Computed values

* rutile FeF2 (P42/mnm): r2SCAN+U rms displacement along one axis at 298 K (Fe) 0.084 Å, rms displacement along one axis at 298 K (F) 0.111 Å
* B2 ScMg (Pm-3m): r2SCAN vibrational free energy (50 K) 34 meV/atom, vibrational free energy (100 K) 31 meV/atom, vibrational free energy (200 K) 14 meV/atom, vibrational free energy (298 K) -13 meV/atom, vibrational free energy (600 K) -139 meV/atom, vibrational free energy (1000 K) -365 meV/atom
* lanthanum oxyhydride (P4/nmm, No. 129): r2SCAN isochoric specific heat at 298 K 0.328 J/(g K)
* Sr₂BiInO₆ (P2₁/c, No. 14): r2SCAN rms displacement along one axis at 298 K (Sr) 0.086 Å, rms displacement along one axis at 298 K (Bi) 0.057 Å, rms displacement along one axis at 298 K (In) 0.063 Å, rms displacement along one axis at 298 K (O) 0.094 Å